GaAs (space group P4_2/mnm, #136), Sn-for-As substitution, on 1 of 16 sublattice sites
functional: MACE-MPA-0 (machine-learned potential)
substitution energy: 1.04 eV

AgCl(110) (space group P4_2/mnm, #136), 12.5 Å thick film
functional: hybrid DFT (HSE06)
remark: doubtful: the cells may differ in a second way, such as a distortion that only some of them made, so their differences needn't come from the stated change
theoretical smallest direct gap: 2.813 eV
expt.: bulk AgCl (phase not stated): smallest direct gap 5.46 eV (4.2 K, exciton peak plus binding energy, optical absorption)

Sr2Au4InSn3 (space group C222, #21), Pt-for-Au substitution (site 2 of 3), on 1 of 12 sublattice sites
functional: DFT (r2SCAN)
lattice constant a: 6.604 Å
lattice constant b: 6.590 Å
lattice constant c: 11.40 Å
mean distance from the doped site to its 4 nearest neighbours: 2.666 Å
change in volume per atom: -0.491 %

Li2CuO2 (space group C2/m, #12), Cd-for-Li substitution, on 1 of 12 sublattice sites
functional: DFT (r2SCAN)
lattice constant a: 6.475 Å
lattice constant b: 2.865 Å
lattice constant c: 5.315 Å
mean distance from the doped site to its 4 nearest neighbours: 2.194 Å
change in volume per atom: 5.187 %

Hf2N(001) (space group Pnnm, #58), 4.8 Å thick film
functional: DFT (r2SCAN)
density of states within about 0.2 eV of the Fermi level: 0.813 states/eV per atom

CdO (space group P63/mmc), (0001) surface, 9.5 Å film
functional: OFR2
remark: doubtful: it includes the strain energy of another functional's geometry
surface energy: 0.62 J/m2
expt.: CdO (Fm-3m): mean surface energy 0.5 J/m² (rough surface enthalpy from heat of dissolution of powder, heat of solution calorimetry)

V4CrMn3 (space group P4/mmm, #123)
functional: hybrid DFT (HSE06)
remark: doubtful: it includes the strain energy of another functional's geometry
formation energy: 0.42 eV/atom

GaAl7As4Sb4 (space group R3m, #160), neutral vacancy on the As sublattice (site 1 of 4), 48-atom simulation cell, with respect to the elemental phases
functional: DFT-LDA
remark: doubtful: it includes the strain energy of another functional's geometry
formation energy: 4.07 eV

ScAlTe3 (space group R-3)
functional: SevenNet-l3i5 (machine-learned potential)
formation energy: -0.78 eV/atom

Hf3NbS8 (space group P-3m1, #164), neutral vacancy on the S sublattice (site 2 of 4), 36-atom simulation cell, with respect to the elemental phases
functional: rVV10
formation energy: 1.91 eV

TaW3S2Se6 (space group Pmm2, #25), neutral vacancy on the W sublattice (site 2 of 3), periodic cell with 24 atoms
functional: rev-vdW-DF2
density of states within about 0.4 eV of the Fermi level: 0.292 states/eV per atom

Sc2Se3(010) (space group P2_1/m, #11), 9.5 Å thick film
functional: DFT (r2SCAN)
theoretical smallest direct gap: 1.574 eV
expt.: bulk Sc2Se3 (Fddd): band gap 2.13 eV